crystal	space group	case	method	remark	result
FeIrPt6	I4/mmm, No. 139	(100) surface, 9.6 Å thick	HISS	doubtful	work function 5.47 eV
V2MoSi	Ama2, No. 40	-	DFT (r2SCAN)	-	a-axis length 4.725 Å; unit-cell parameter b 6.720 Å; unit-cell parameter c 6.726 Å
ordered In0.2Ga0.8As0.4Sb0.6	Cm, No. 8	substitutional P on the Sb site (next to 4 Ga), 1/9 substitution	MACE-MPA-0 (machine-learned potential)	-	ΔE_sub -0.35 eV
Ta2Nb5	I4/mmm, No. 139	(110) surface, 6.9 Å thick	N12	doubtful: it includes the strain energy of another functional's geometry	surface energy σ 2.50 J/m2